DFT results

compound & symmetry & system & theory & result \\
\hline
LiBiO3 & R-3c & - & r2SCAN meta-GGA & enthalpy of formation -1.34 eV atom⁻¹ \\
Cs$_{2}$Pb$_{2}$Cl$_{3}$I$_{3}$ & Pmmm, no. 47 & - & DFT (PBEsol) & mass density 4.612 g/cc; average nearest-neighbor distance 3.162 Å; a 5.581 Å; unit-cell parameter b 6.295 Å; c 11.96 Å; average distance from I to its 2 nearest neighbors 3.169 Å \\
cobalt disilicide & - & (111) slab, about 12 Å thick & r2SCAN meta-GGA & average DOS within approximately ±0.2 eV of the Fermi level 0.508 states/eV per atom \\
BiSbSeTe$_{2}$ & R3m, no. 160 & nanosheet, 3 layers & DFT-LDA & electron effective mass m* 0.08 m_0 \\